Calculated properties

[r2SCAN+DMFT at 600 K, paramagnetic] PbRhO3 (Fd-3m), double counting: following, bands: r2scan, kelvin: 600: paramagnet's gap by DMFT = 0.0 eV, mass enhancement by DMFT = 1.10, electronic heat capacity coefficient γ by DMFT, per formula unit = 13.3 mJ/(mol K²), paramagnet's largest lasting local moment along one axis by DMFT = 0.13 μB, largest instantaneous local moment along one axis by DMFT = 1.32 μB
[PBEsol+DMFT at 600 K with a fixed double counting, paramagnetic] V1 Zn2 (P6/mmm, No. 191): paramagnet's gap by DMFT = 0.0 eV, largest instantaneous local moment along one axis by DMFT = 2.96 μB, paramagnet's largest lasting local moment along one axis by DMFT = 2.44 μB
[r2SCAN+DMFT at 600 K with a fixed double counting, paramagnetic] Ni3Pt4 (Immm), double counting: fixed, bands: r2scan, kelvin: 600: paramagnet's gap by DMFT = 0.0 eV, paramagnet's largest lasting local moment along one axis by DMFT = 0.34 μB, largest instantaneous local moment along one axis by DMFT = 1.05 μB
[r2SCAN+DMFT at 600 K with a fixed double counting, paramagnetic] Heusler Fe2TiAl, double counting: fixed, bands: r2scan, kelvin: 600: paramagnet's gap by DMFT = 0.0 eV, mass enhancement by DMFT = 1.42, electronic heat capacity coefficient γ by DMFT, per formula unit = 15.8 mJ/(mol K²), paramagnet's largest lasting local moment along one axis by DMFT = 0.32 μB, largest instantaneous local moment along one axis by DMFT = 1.66 μB